DFT results

Calculations on the (001) surface of ZnWO4 in P2/c (9.9 Å film) with DFT (PBEsol) yield an electron affinity of 4.9 eV.

With DFT (PBEsol), we obtain for the (11-20) face of Cs2TiPCl in P-6m2 (6.4 Å slab) a theoretical band gap of 0.2 eV.

Calculations on the (100) surface of SnSi4CGe4 in Imm2 (5.7 Å film) with DFT (PBE) yield a mean distance to the nearest neighbour of 2.264 Å, a distance between the film's outermost nuclei of 5.087 Å and a shortest distance between two atoms of 1.427 Å.

With PBEsol+D3(BJ), we obtain for a neutral phosphorus vacancy in LiHgP in R3m (24-atom supercell at +3% equibiaxial strain parallel to (111), pure elements as reservoirs) (remark: doubtful: it includes the strain energy of another functional's geometry) a formation energy of 1.6 eV.